Calculated properties

Calculations on ScOF (space group P21/c) with r2SCAN yield an rms vibrational amplitude of scandium along a single axis at T = 298 K of 0.076 Å, an rms vibrational amplitude of oxygen along a single axis at T = 298 K of 0.090 Å and an rms vibrational amplitude of fluorine along a single axis at T = 298 K of 0.099 Å.
With r2SCAN, we obtain for Al3O7P (space group R3m) an rms vibrational amplitude of aluminum along a single axis at T = 298 K of 0.060 Å, an rms vibrational amplitude of phosphorus along a single axis at T = 298 K of 0.058 Å and an rms vibrational amplitude of oxygen along a single axis at T = 298 K of 0.079 Å.
With r2SCAN, we obtain for Mn13Y10C18 (space group I-43m) an rms vibrational amplitude of yttrium along a single axis at T = 298 K of 0.061 Å, an rms vibrational amplitude of manganese along a single axis at T = 298 K of 0.062 Å and an rms vibrational amplitude of carbon along a single axis at T = 298 K of 0.070 Å.
Calculations on Co2MnGe (space group Fm-3m) with r2SCAN yield an rms vibrational amplitude of cobalt along a single axis at T = 298 K of 0.061 Å, an rms vibrational amplitude of manganese along a single axis at T = 298 K of 0.059 Å and an rms vibrational amplitude of germanium along a single axis at T = 298 K of 0.061 Å.
Calculations on Ca5Te4S (space group Immm) with r2SCAN+rVV10 yield an rms vibrational amplitude of calcium along a single axis at T = 298 K of 0.114 Å, an rms vibrational amplitude of tellurium along a single axis at T = 298 K of 0.096 Å and an rms vibrational amplitude of sulfur along a single axis at T = 298 K of 0.108 Å.
With r2SCAN, we obtain for C14 Laves phase Co2Nb an rms vibrational amplitude of niobium along a single axis at T = 298 K of 0.084 Å and an rms vibrational amplitude of cobalt along a single axis at T = 298 K of 0.075 Å.
Calculations on YMn3Al4O12 (space group Im-3) with r2SCAN+U yield an rms vibrational amplitude of yttrium along a single axis at T = 298 K of 0.067 Å, an rms vibrational amplitude of manganese along a single axis at T = 298 K of 0.066 Å, an rms vibrational amplitude of aluminum along a single axis at T = 298 K of 0.054 Å and an rms vibrational amplitude of oxygen along a single axis at T = 298 K of 0.065 Å.
Calculations on FeMg2SrH8 (space group P-3m1) with r2SCAN yield an rms vibrational amplitude of strontium along a single axis at T = 298 K of 0.093 Å, an rms vibrational amplitude of magnesium along a single axis at T = 298 K of 0.089 Å, an rms vibrational amplitude of iron along a single axis at T = 298 K of 0.069 Å and an rms vibrational amplitude of hydrogen along a single axis at T = 298 K of 0.153 Å.
With r2SCAN+rVV10, we obtain for ZnCd2MgTe4 (space group I-4) an rms vibrational amplitude of magnesium along a single axis at T = 298 K of 0.138 Å, an rms vibrational amplitude of cadmium along a single axis at T = 298 K of 0.147 Å, an rms vibrational amplitude of zinc along a single axis at T = 298 K of 0.137 Å and an rms vibrational amplitude of tellurium along a single axis at T = 298 K of 0.124 Å.
Calculations on ZnHgMg2Se4 (space group I-42m) with r2SCAN+rVV10 yield an rms vibrational amplitude of magnesium along a single axis at T = 298 K of 0.127 Å, an rms vibrational amplitude of mercury along a single axis at T = 298 K of 0.160 Å, an rms vibrational amplitude of zinc along a single axis at T = 298 K of 0.127 Å and an rms vibrational amplitude of selenium along a single axis at T = 298 K of 0.117 Å.
With r2SCAN, we obtain for MgZnSnO4 (space group Imma) an rms vibrational amplitude of magnesium along a single axis at T = 298 K of 0.072 Å, an rms vibrational amplitude of zinc along a single axis at T = 298 K of 0.074 Å, an rms vibrational amplitude of tin along a single axis at T = 298 K of 0.058 Å and an rms vibrational amplitude of oxygen along a single axis at T = 298 K of 0.070 Å.
With r2SCAN, we obtain for RuZrSb (space group F-43m) an rms vibrational amplitude of zirconium along a single axis at T = 298 K of 0.085 Å, an rms vibrational amplitude of ruthenium along a single axis at T = 298 K of 0.078 Å and an rms vibrational amplitude of antimony along a single axis at T = 298 K of 0.077 Å.
With r2SCAN+rVV10, we obtain for GaInZnTe4 (space group I-4) an rms vibrational amplitude of zinc along a single axis at T = 298 K of 0.129 Å, an rms vibrational amplitude of indium along a single axis at T = 298 K of 0.120 Å, an rms vibrational amplitude of gallium along a single axis at T = 298 K of 0.123 Å and an rms vibrational amplitude of tellurium along a single axis at T = 298 K of 0.117 Å.
Calculations on La4O4SeS2 (space group Amm2) with r2SCAN yield an rms vibrational amplitude of lanthanum along a single axis at T = 298 K of 0.076 Å, an rms vibrational amplitude of oxygen along a single axis at T = 298 K of 0.087 Å, an rms vibrational amplitude of selenium along a single axis at T = 298 K of 0.097 Å and an rms vibrational amplitude of sulfur along a single axis at T = 298 K of 0.107 Å.
With r2SCAN, we obtain for NiYbSi2 (space group Cmcm) an rms vibrational amplitude of ytterbium along a single axis at T = 298 K of 0.074 Å, an rms vibrational amplitude of nickel along a single axis at T = 298 K of 0.074 Å and an rms vibrational amplitude of silicon along a single axis at T = 298 K of 0.078 Å.
Calculations on In2Ba3As4 (space group C2/c) with r2SCAN+rVV10 yield an rms vibrational amplitude of barium along a single axis at T = 298 K of 0.122 Å, an rms vibrational amplitude of indium along a single axis at T = 298 K of 0.104 Å and an rms vibrational amplitude of arsenic along a single axis at T = 298 K of 0.107 Å.